DFT results

Q: What does GGA-PBEsol give for Si substituting for P (site 3 of 4) in In5Ga2P4As3 (Cm) (1 in 12)?
A: The computed gap between filled and empty levels is 0.000 eV.

Q: What does r2SCAN+SOC give for the Sr-Ag-Bi compound Sr₂AgBi (Fm3̄m)?
A: The computed gap between filled and empty levels is 0.067 eV.

Q: What does HSE give for a Lu_Ca center in antiperovskite Ca₃SnO (1 of 21 replaced)?
A: The computed gap between filled and empty levels is 0.000 eV.

Q: What does r2SCAN+rVV10 give for a C_O center in cubic antiperovskite Ca₃GeO (Pm3̄m) (C doping level: 25%) (remark: doubtful: the moment doesn't fit the electron count, so bands are partly filled on this k-mesh)?
A: The computed gap between filled and empty levels is 0.000 eV.